First-principles data

PET-MAD-S 1.6 (machine-learned potential) predicts that Pb2Ru in No. 140 (external pressure of 1.5 GPa) has a lowest Γ-point phonon frequency excluding acoustic modes (imaginary reported as negative) of 54.49 cm⁻¹. r2SCAN meta-GGA predicts that MoTi2 in No. 63 has a lowest Γ-point phonon frequency excluding acoustic modes (imaginary reported as negative) of 109.6 cm⁻¹. DFT (PBEsol) gives Y2SiSe in R-3m a lowest Γ-point phonon frequency excluding acoustic modes (imaginary reported as negative) of 135.5 cm⁻¹, a basal-plane resistivity due to electron-phonon scattering at 300 K of 27.52 μΩ-cm, a phonon-limited resistivity along the c axis at 300 K of 40.35 μΩ-cm, an e-ph coupling constant of 0.159 and an electronic mean free path at T = 300 K of 13.98 nm. DFT (PBEsol) gives IrV2Ti in No. 131 a lowest Γ-point phonon frequency excluding acoustic modes (imaginary reported as negative) of 133.6 cm⁻¹, a basal-plane resistivity due to electron-phonon scattering at 300 K of 28.70 μΩ-cm, a phonon-limited resistivity along the c axis at 300 K of 19.57 μΩ-cm, an e-ph coupling constant of 0.358 and an electronic mean free path at T = 300 K of 4.671 nm.